binary-encounter-Bethe (BEB) theory on G0W0 levels//ωB97X-D3(BJ) predicts that gaseous AlMe(tBu) (name: (tert-butyl)(methyl)aluminium) (remark: not checked against measurements) has an electron-impact ionisation rate coefficient for Maxwellian electrons at kT = 2 eV of 1e-15 m³/s, an electron-impact ionisation rate coefficient for Maxwellian electrons at kT = 3 eV of 6e-15 m³/s, an electron-impact ionisation rate coefficient for Maxwellian electrons at kT = 5 eV of 3.2e-14 m³/s and an electron-impact ionisation rate coefficient for Maxwellian electrons at kT = 10 eV of 1.5e-13 m³/s.